DFT results

1. monoclinic HfO2 in P21/c, Au replacing Hf (Au(Hf)), spin magnetic moments of 1 and 0 μB in charge states -2 and -3, respectively: HSE06 + one-dimensional multiphonon theory (remark: it has rearranged away from the named sites; the carrier changes its orbital on the way; one vibration describes it poorly; such values missed their lab check badly, and real capture can be far faster) direct NMP electron capture cross section, 300 K, charge state -2 7.3e-22 cm², direct NMP electron capture cross section, 150 K, charge state -2 2.3e-23 cm², direct NMP electron capture cross section, 450 K, charge state -2 4.8e-21 cm², electron capture coefficient C_n at 300 K by direct multiphonon capture, initial charge state -2 6.8e-15 cm³/s, apparent activation energy for thermally activated electron capture, from σ_n(T) near 300 K, capture at charge -2 0.12 eV